2H-phase MoS₂ (P63/mmc) with 6.25% substitution of As for S (dopant density 2.3×10²¹ cm⁻³), bulk layered material, ordered neutral dopants, lattice constants fixed at pristine r2SCAN+rVV10 values, SOC neglected
functional: HSE06 on r2SCAN+rVV10 geometries
remark: not checked against measurements
number of mobile holes per impurity atom: 1
theoretical EC − EV of the undoped host: 1.489 eV

2H-phase WS₂ (P63/mmc) with 6.25% substitution of P for S (dopant density 2.3×10²¹ cm⁻³), bulk layered material, ordered neutral dopants, lattice constants fixed at pristine r2SCAN+rVV10 values, SOC neglected
functional: LAK on r2SCAN+rVV10 geometries
remark: not checked against measurements
number of mobile holes per impurity atom: 1

4H-SiC (space group P6₃mc) with 1.56% of the Si atoms replaced by Ga (7.6×10²⁰ cm⁻³), neutral dopant in a periodic supercell, hexagonal site with 4 C neighbors, undoped r2SCAN lattice parameters, 3m site symmetry, without SOC
functional: r2SCAN meta-GGA
remark: not checked against measurements; another form is close in energy, and other methods may prefer it
number of mobile holes per impurity atom: 1

P-4m2 Si₃Ge doped with 1.5×10²¹ cm⁻³ Al (12.5% of the Ge sites), chemically ordered alloy, periodic neutral impurities, r2SCAN lattice of the undoped host, spin-orbit coupling neglected
functional: TASK on r2SCAN geometries
remark: not checked against measurements
number of mobile holes per impurity atom: 1

Al-doped SiGe (F-43m, 6.25% of Ge sites substituted, 1.5×10²¹ cm⁻³), chemically ordered alloy, periodic neutral impurities, r2SCAN lattice of the undoped host, spin-orbit coupling neglected
functional: HSE06 on r2SCAN geometries
remark: not checked against measurements
number of mobile holes per impurity atom: 1
theoretical EC − EV of the undoped host: 1.091 eV

heavily doped Si (Fd-3m) with B substituting for 0.463% of the host atoms (2.3×10²⁰ cm⁻³), periodic charge-neutral doping, pristine r2SCAN lattice constants, SOC not included
functional: TASK on r2SCAN geometries
remark: not checked against measurements
number of mobile holes per impurity atom: 1

4H-SiC (P63mc) with B on 2.78% of the Si sites (1.3×10²¹ cm⁻³), periodic array of neutral dopants, site beside 4 C (hexagonal), at the undoped r2SCAN lattice, site symmetry 3m, no spin-orbit coupling
functional: HSE06 on r2SCAN geometries
remark: not checked against measurements; another form is close in energy, and other methods may prefer it
number of mobile holes per impurity atom: 1

4H-SiC (space group P6₃mc) in which In replaces 2.08% of the Si atoms (1.0×10²¹ cm⁻³), neutral dopant in a periodic supercell, hexagonal site with 4 C neighbors, undoped r2SCAN lattice parameters, 3m site symmetry, without SOC
functional: r2SCAN meta-GGA
remark: not checked against measurements; another form is close in energy, and other methods may prefer it; one dopant per cell can't show mixed charge states
number of mobile holes per impurity atom: 1

heavily Al-doped Si₃Ge (P-4m2) with 6.25% substitution on the Ge sublattice (7.5×10²⁰ cm⁻³), chemically ordered alloy, periodic neutral impurities, r2SCAN lattice of the undoped host, spin-orbit coupling neglected
functional: LAK on r2SCAN geometries
remark: not checked against measurements
number of mobile holes per impurity atom: 1

2H-phase WSe₂ (P63/mmc) with 6.25% substitution of As for Se (dopant density 2.0×10²¹ cm⁻³), bulk layered material, ordered neutral dopants, lattice constants fixed at pristine r2SCAN+rVV10 values, SOC neglected
functional: HSE06 on r2SCAN+rVV10 geometries
remark: not checked against measurements
number of mobile holes per impurity atom: 1
theoretical EC − EV of the undoped host: 1.496 eV

4H-SiC (P63mc) with B on 1.56% of the Si sites (7.6×10²⁰ cm⁻³), periodic array of neutral dopants, site beside 4 C (hexagonal), at the undoped r2SCAN lattice, site symmetry 3m, no spin-orbit coupling
functional: r2SCAN meta-GGA
remark: not checked against measurements; another form is close in energy, and other methods may prefer it
number of mobile holes per impurity atom: 1

heavily doped Si (Fd-3m) with Al substituting for 0.781% of the host atoms (3.9×10²⁰ cm⁻³), periodic charge-neutral doping, pristine r2SCAN lattice constants, SOC not included
functional: HSE06 on r2SCAN geometries
remark: not checked against measurements
number of mobile holes per impurity atom: 1
theoretical EC − EV of the undoped host: 1.143 eV

4H-SiC (space group P6₃mc) in which Al replaces 2.78% of the Si atoms (1.3×10²¹ cm⁻³), neutral dopant in a periodic supercell, hexagonal site with 4 C neighbors, undoped r2SCAN lattice parameters, 3m site symmetry, without SOC
functional: TASK on r2SCAN geometries
remark: not checked against measurements; another form is close in energy, and other methods may prefer it
number of mobile holes per impurity atom: 1

Ge (Fd-3m) with B on 0.463% of the Ge sites (2.0×10²⁰ cm⁻³), periodic array of neutral dopants, at the undoped r2SCAN lattice, no spin-orbit coupling, conduction band edge taken at L
functional: LAK on r2SCAN geometries
remark: not checked against measurements
number of mobile holes per impurity atom: 1

heavily doped Ge (Fd-3m) with Ga substituting for 1.85% of the host atoms (8.1×10²⁰ cm⁻³), periodic dopants in the neutral charge state, undoped r2SCAN lattice vectors, spin-orbit effects omitted, bottom of the conduction band taken at L
functional: LAK on r2SCAN geometries
remark: not checked against measurements
number of mobile holes per impurity atom: 1

F-43m InAs host with cadmium incorporated at 3.12% of the indium lattice positions (5.6×10²⁰ cm⁻³), ordered doping with neutral centers, lattice parameters constrained to undoped r2SCAN+rVV10 values, excluding spin-orbit coupling
functional: HSE06 on r2SCAN geometries
remark: not checked against measurements
number of mobile holes per impurity atom: 1
theoretical EC − EV of the undoped host: 0.381 eV